DFT results

When a neutral Te vacancy (VTe) (site 1 of 3) in ordered Mg0.25Hg0.75Te in Pmn2_1 (supercell of 32 atoms) is calculated with HSE06, the calculated maximum gap around the Fermi energy is 1.217 eV and the calculated gap between the highest occupied and lowest unoccupied levels is 1.217 eV.
We ran r²SCAN on CuAg8 in P-31m (remark: doubtful) and found that its electronic DOS in a window of about ±0.4 eV centered on the Fermi energy is 0.288 states/eV per atom.